Simulation summary

Q: What does EV93 give for IrLa6O12 in #148?
A: The maximum atom-resolved spin moment is 1.615 μ_B.